{"formula": "Ru3Ga", "sg": "P63/mmc", "case": "Sn substituting for Ga, 1 in 6", "xc": "GGA-PBE", "electronic density of states near the Fermi level (within about 0.4 eV) [states/eV per atom]": 1.336, "spin polarisation in the vicinity of the Fermi level [%]": 1.53, "net magnetic moment of the simulation cell (spin only) [μ_B]": 4.99, "highest spin moment of any atom [μ_B]": 0.303}
{"formula": "RuVTiC", "sg": "P-3m1", "xc": "r²SCAN", "electronic density of states near the Fermi level (within about 0.4 eV) [states/eV per atom]": 0.660, "polycrystalline shear modulus in the Voigt-Reuss-Hill approximation [GPa]": 68.34, "aggregate Young's modulus Y (VRH) [GPa]": 187.4, "elastic constant C11 [GPa]": 416.7, "elastic constant C12 [GPa]": 160.2, "elastic constant C13 [GPa]": 143.6}
{"formula": "GaIn₂Sb₃", "sg": "P3m1", "case": "neutral antimony vacancy defect (next to 1 Ga and 3 In), 24-atom cell", "xc": "r²SCAN", "electronic density of states near the Fermi level (within about 0.4 eV) [states/eV per atom]": 0.116}
{"formula": "MoTaS₄", "sg": "P-6m2", "case": "substitutional vanadium impurity at the molybdenum site, 1 in 4", "xc": "PBE+D3(BJ)", "remark": "doubtful", "electronic density of states near the Fermi level (within about 0.4 eV) [states/eV per atom]": 0.452}
{"formula": "Y₄Ge₃", "sg": "I-43d", "case": "substitutional arsenic impurity at the germanium site, 8.33% As", "xc": "LDA", "electronic density of states near the Fermi level (within about 0.4 eV) [states/eV per atom]": 0.511}
{"formula": "SnGe3", "sg": "P-4m2", "case": "neutral Ge-on-Sn antisite, 32-atom cell", "xc": "GGA-PBE", "electronic density of states near the Fermi level (within about 0.4 eV) [states/eV per atom]": 0.076}
{"formula": "Pt2Si", "sg": "I4/mmm", "case": "neutral Pt vacancy, 24-atom cell", "xc": "GGA-PBEsol", "electronic density of states near the Fermi level (within about 0.4 eV) [states/eV per atom]": 0.309}
{"formula": "SnGe₅Si₂", "sg": "P3m1", "case": "neutral silicon vacancy defect (next to 1 Ge and 3 Sn), 32-atom cell", "xc": "LDA", "electronic density of states near the Fermi level (within about 0.4 eV) [states/eV per atom]": 0.176}
{"formula": "NbTaP₂", "sg": "P-6m2", "xc": "GGA-PBE", "electronic density of states near the Fermi level (within about 0.4 eV) [states/eV per atom]": 0.242}
{"formula": "Sb₃O₇F", "sg": "Cmmm", "xc": "GGA-PBEsol", "electronic density of states near the Fermi level (within about 0.4 eV) [states/eV per atom]": 0.072}
{"formula": "SnGe7Si2", "sg": "R3m", "case": "Ga substituting for Si (next to 4 Ge), 16.7% Ga", "xc": "GGA-PBEsol", "electronic density of states near the Fermi level (within about 0.4 eV) [states/eV per atom]": 0.100}
{"formula": "MoTi₂Hf₃N₆", "sg": "P-62m", "xc": "GGA-PBE", "electronic density of states near the Fermi level (within about 0.4 eV) [states/eV per atom]": 0.346}
{"formula": "Hf5N5O2", "sg": "C2/m", "case": "neutral N vacancy (site 3 of 3), 36-atom cell", "xc": "optB88-vdW", "electronic density of states near the Fermi level (within about 0.4 eV) [states/eV per atom]": 0.121}
{"formula": "BiV₆Sb₃", "sg": "R3m", "xc": "rev-vdW-DF2", "electronic density of states near the Fermi level (within about 0.4 eV) [states/eV per atom]": 0.867}
{"formula": "VWMo₂S₈", "sg": "Pmm2", "xc": "LDA", "electronic density of states near the Fermi level (within about 0.4 eV) [states/eV per atom]": 0.242}
{"formula": "Cu₅Ca", "sg": "P6/mmm", "xc": "GGA-PBEsol", "electronic density of states near the Fermi level (within about 0.4 eV) [states/eV per atom]": 0.390}
{"formula": "AuSb2", "sg": "Pa-3", "case": "Ge substituting for Sb, 1 in 16", "xc": "GGA-PBEsol", "electronic density of states near the Fermi level (within about 0.4 eV) [states/eV per atom]": 0.435}
{"formula": "NbTaTiC₃", "sg": "P3m1", "case": "substitutional molybdenum impurity at the tantalum site, 1 in 4", "xc": "GGA-PBEsol", "electronic density of states near the Fermi level (within about 0.4 eV) [states/eV per atom]": 0.341}
{"formula": "NbTaC", "sg": "P2/m", "xc": "GGA-PBE", "remark": "doubtful: the average over energy may be far from the value at the Fermi level itself, and can even change the other way", "electronic density of states near the Fermi level (within about 0.4 eV) [states/eV per atom]": 0.385}
{"formula": "Hf2Zr3Al", "sg": "R32", "case": "Sc substituting for Hf, 1 in 8", "xc": "GGA-PBE", "electronic density of states near the Fermi level (within about 0.4 eV) [states/eV per atom]": 0.951}
{"formula": "Ti₂ZrN₃", "sg": "I4/mmm", "case": "neutral titanium-on-zirconium antisite defect, 30-atom cell", "xc": "r²SCAN+SOC", "electronic density of states near the Fermi level (within about 0.4 eV) [states/eV per atom]": 0.406}
{"formula": "NbTa₃", "sg": "Fm-3m", "xc": "GGA-PBE", "electronic density of states near the Fermi level (within about 0.4 eV) [states/eV per atom]": 1.328}
{"formula": "Ni7Sn4", "sg": "P-6m2", "case": "neutral Ni-on-Sn antisite (11-fold site), 33-atom cell", "xc": "GGA-PBE", "electronic density of states near the Fermi level (within about 0.4 eV) [states/eV per atom]": 0.748, "spin polarisation in the vicinity of the Fermi level [%]": -4.14}
{"formula": "NiCoSi₄", "sg": "R-3m", "case": "neutral silicon-on-nickel antisite defect, 24-atom cell", "xc": "GGA-PBEsol", "electronic density of states near the Fermi level (within about 0.4 eV) [states/eV per atom]": 0.266}